Simulation summary

stannite Cu$_{2}$ZnSiTe$_{4}$ in I$\bar{4}$2m, #121; evGW0@r2SCAN; calculated smallest direct gap: 0.935 eV; vs expt.: band gap 1.47 eV (stannite, 300 K, direct)
ordered SrCaMgAs$_{0.5}$P$_{1.5}$ in Cm, #8, applied [001]–[010] shear of +1.5%; MACE-MPA-0 (machine-learned potential) (remark: without LO-TO splitting); top optical phonon: 311 cm-1